Sc₃Ti₃C₅ in No. 8; DFT-PBEsol; K0 158 GPa
cubic BaSnO3 in Pm-3m; r2SCAN+rVV10; K0 164 GPa [experimental value: bulk modulus = 145.87 GPa (cubic, ceramic, 298 K, about 95% dense, derived from measured E and G)]
ordered GaSb₀.₂₅As₀.₂₅P₀.₅ in No. 7; r2SCAN+rVV10; K0 76 GPa
CaPtSi in No. 198; DFT-r2SCAN; K0 92 GPa
BaCuAl₄Si₂ in No. 166; DFT-r2SCAN; K0 72 GPa
Y₂NiOs₃Si₄ in No. 115; DFT-r2SCAN; K0 169 GPa
MgSc₄Al₆O₁₆ in No. 12; DFT-r2SCAN; K0 156 GPa
TaW2Co2NiB3 in P21/c; DFT-r2SCAN; K0 333 GPa
K₃Pd₈Hg in No. 194; DFT-r2SCAN; K0 80 GPa
ReSb₅O₁₂(SO₄)₄ in No. 1; r2SCAN+rVV10; K0 51 GPa
Ba₃Pt₂O₇ in No. 9; DFT-r2SCAN; K0 81 GPa
HfCd in No. 129; DFT-r2SCAN; K0 87 GPa
CaPr5C2Br9 in Cm; DFT-r2SCAN; K0 23 GPa
Mg₃TiNi₂ in No. 227; DFT-r2SCAN; K0 86 GPa
Pb2Sc5Zr2N6 in P63/mmc; r2SCAN+rVV10; K0 135 GPa
DyRuSi₂ in No. 63; DFT-PBEsol; K0 138 GPa
OsCl₃ in No. 193; r2SCAN+D3; K0 21 GPa
Ni₅Pt₃ in No. 166; DFT-r2SCAN; K0 215 GPa
In₅Os(BO₃)₆ in No. 150; DFT-r2SCAN; K0 183 GPa
LiBe₂InTe₄ in No. 121; r2SCAN+rVV10; K0 44 GPa
Zr₃In in No. 51; DFT-r2SCAN; K0 98 GPa
Ti₃Tc₃Co in No. 63; DFT-r2SCAN; K0 210 GPa
CuIn₂AsS₂ in No. 119; DFT-r2SCAN; K0 67 GPa
Ca₁₂CoMn₃Zr₁₆O₄₈ in No. 1; DFT-r2SCAN; K0 143 GPa